Calculated properties

Q: What does PET-OMAD-S (machine-learned potential) give for TiTa2N [#129]?
A: The single-crystal elastic constant C44 is 77.24 GPa, the Voigt-Reuss-Hill Poisson ratio ν_VRH is 0.345, the longitudinal sound velocity v_l (polycrystalline) is 4.765 km/s, the transverse sound velocity v_t of the polycrystalline aggregate is 2.318 km/s and the θ_D from the mean sound velocity is 323.4 K.

Q: What does HISS give for Hf4ZnN2S [#187]?
A: The theoretical E_gap is 0.0 eV.

Task: estimate the HSEsol result for Sr2RuGa [R3m] (at 4.5 GPa).
Answer: softest optical mode frequency at q = 0 (negative if unstable) 84.66 cm⁻¹

Q: What does WC give for W5Mo [#65]?
A: The density of states within about 0.4 eV of the Fermi energy is 0.523 states/eV per atom.

Q: What does r2SCAN meta-GGA give for AcAg2BS4 [#23] (-2.4% [100] uniaxial strain) (remark: without LO-TO splitting)?
A: The ω_max(Γ) is 624 cm⁻¹.

Task: estimate the r2SCAN meta-GGA result for Heusler TaCo2Al (under biaxial strain of -0.75% in the (001) plane).
Answer: density 10.51 g/cm3, average nearest-neighbour interatomic distance 2.557 Å, shortest Ta nearest-neighbour distance 2.557 Å, maximum distance from Ta to its first-shell neighbors 2.557 Å and out-of-plane strain ε_⊥ for the (001) orientation 0.721 %

Task: estimate the DFT-LDA result for V8Pd [#139] (P = 4.5 GPa).
Answer: volume per atom 12 Å³ per atom

Experimentally, BaO (rocksalt, Fm-3m) has a band gap of 4.0 eV.
Task: estimate the HISS+SOC result for BaO [#194].
Answer: theoretical E_gap 4.1 eV

Task: estimate the r2SCAN meta-GGA result for Ca2AgY [#99] (at the lattice parameters of Ca2MgY) (remark: doubtful).
Answer: electron-phonon mass enhancement parameter λ 0.403

Task: estimate the SCAN result for LiScC [F-43m].
Answer: directional harmonic mean hole mass ⟨1/m_h*⟩⁻¹ 0.999 m0

Q: What does BLYP give for MnFePtGa [#216] (at the lattice parameters of MnFeNiGa)?
A: The density of states within about 0.2 eV of the Fermi energy is 0.599 states/eV per atom, the ⟨v_F⟩ is 1.918 10⁵ m/s, the spin polarisation near the Fermi level is 75.61 % and the largest local magnetic moment (spin contribution) is 2.872 μB.

Q: What does r2SCAN meta-GGA give for TiNbCoSi2 [#119] (remark: without LO-TO splitting)?
A: The ω_max(Γ) is 547 cm⁻¹.

Task: estimate the PET-MAD-S 1.6+D3(BJ) (machine-learned potential) result for Cd5ZnSe3STe2 [#8].
Answer: transverse sound velocity v_t of the polycrystalline aggregate 1.664 km/s and θ_D from the mean sound velocity 182.2 K

Task: estimate the HSE06 hybrid DFT result for VCo3Al2 [#123] (-2.4% [001] uniaxial strain).
Answer: density of states within about 0.2 eV of the Fermi energy 0.270 states/eV per atom, spin polarisation near the Fermi level 28.75 % and largest local magnetic moment (spin contribution) 1.519 μB

Q: What does optB86b-vdW give for half-Heusler YPdSb [#216] (under biaxial strain of -3.6% in the (001) plane)?
A: The volume per atom is 23 Å³ per atom.

Q: What does HISS+SOC give for Hf3TaO [#221] (ε = +4.5% along [110], all other strain components zero)?
A: The density of states within about 0.2 eV of the Fermi energy is 0.350 states/eV per atom, the elastic strain energy is 35.03 meV per atom and the stress along the uniaxial loading direction (positive for tension) is 13.35 GPa.

Q: What does HSE06 hybrid DFT give for ScCu5 [#216] (remark: doubtful: the k-mesh, or the interpolation on it, may be too coarse)?
A: The density of states within about 0.2 eV of the Fermi energy is 0.480 states/eV per atom.

Task: estimate the r2SCAN meta-GGA result for Ca3SiO5 [#215] (remark: doubtful).
Answer: directional harmonic mean hole mass ⟨1/m_h*⟩⁻¹ 2.371 m0

Q: What does WC give for LuGaSe2 [#166]?
A: The compression modulus is 45 GPa.

Task: estimate the WC result for ZrPd2Ga [#225].
Answer: density of states within about 0.2 eV of the Fermi energy 0.675 states/eV per atom and ⟨v_F⟩ 3.865 10⁵ m/s

Task: estimate the PET-OMat-S (machine-learned potential) result for EuScZn4 [#47].
Answer: compression modulus 52 GPa

Q: What does GGA-PBEsol give for InAl [#11] (at the lattice parameters of InSn)?
A: The density of states within about 0.2 eV of the Fermi energy is 0.476 states/eV per atom, the ⟨v_F⟩ is 10.45 10⁵ m/s, the polarization-averaged intraband plasma energy is 9.323 eV and the ρ_0λ averaged over transport directions is 7.580 10⁻¹⁶ Ω m².

Q: What does HSE06 hybrid DFT give for ZrRh2Au [P4/mmm]?
A: The volume per atom is 16 Å³ per atom.

Task: estimate the TM result for ZrTi2SSe5 [Cm].
Answer: density of states within about 0.2 eV of the Fermi energy 0.151 states/eV per atom

Q: What does MACE-MPA-0 (machine-learned potential) give for CdHgS2 [#26]?
A: The volume per atom is 27 Å³ per atom.

Q: What does GGA-PBEsol give for TiNbC2 [#166]?
A: The basal-plane ρ_e-ph at 300 K is 16.74 μΩ·cm, the phonon-limited resistivity along the c axis at 300 K is 15.92 μΩ·cm, the electron-phonon mass enhancement parameter λ is 0.506 and the electron mean free path (EMFP) at 300 K is 6.356 nm.

Task: estimate the r2SCAN meta-GGA result for Cr2Tl [#139].
Answer: density of states within about 0.2 eV of the Fermi energy 0.797 states/eV per atom and ⟨v_F⟩ 3.450 10⁵ m/s

Task: estimate the SevenNet-0 (machine-learned potential) result for ZrSi3C4 [#115] (remark: doubtful: the cell is unstable against strain in DFT).
Answer: compression modulus 196 GPa

Task: estimate the PET-OMAD-S (machine-learned potential) result for BeMgCd2Te4 [#8].
Answer: ΔE_f -0.4 eV atom⁻¹

Q: What does SevenNet-0 (machine-learned potential) give for TiV3C2 [P3m1]?
A: The softest optical mode frequency at q = 0 (negative if unstable) is 81.84 cm⁻¹.

When CuAlTe2 (I-42d) is measured, the band gap is 2.06 eV.
Task: estimate the HSE06+D3 result for CuAlTe2 [#6] (remark: doubtful).
Answer: theoretical E_gap 1.5 eV

Q: What does MS2 give for C11b Cr2Al [#139] (under biaxial strain of +0.8% in the (110) plane)?
A: The density of states within about 0.2 eV of the Fermi energy is 0.699 states/eV per atom, the ⟨v_F⟩ is 3.350 10⁵ m/s, the elastic strain energy is 1.919 meV per atom and the average in-plane normal stress (+ tensile, − compressive) is 3.139 GPa.